Simulation summary

## NbTa2W5 in Pm
HSE results
theoretical bandgap energy: 0.00 eV